Crystal; Space group; System; Method; Magnetization M [μB/atom]
tetragonal MnAl (manganese aluminum); P4/mmm; +3% uniaxial strain along [110]; WC; 1.1